Calculated properties

* ordered Ge$_{0.5}$Si$_{0.5}$As [R3m, No. 160]: r2SCAN+rVV10, without spin-orbit coupling, averaged at 300 K, over all directions ⟨m$_{h}$*⟩ 0.27 m_0